Ga4PN3 (P-43m) by PBEsol → lattice constant a 4.742 Å
zinc-blende boron arsenide, (1 1 0)-oriented surface, slab thickness = 11.8 Å by LDA → ionization potential 5.36 eV